Calculated properties

| Crystal | Space group | Theory | Formation energy [eV per atom] |
|---|---|---|---|
| Nb2Mn | I4/mcm | HSE06 | 0.4 |
| A15 Ti3Ir | Pm-3n | WC | -0.6 |
| K2Na2SeTe | P4mm | PET-OMat-S (machine-learned potential) | -1.1 |
| LaCuHfS4 | Imma | PET-OMAD-S (machine-learned potential) | -1.4 |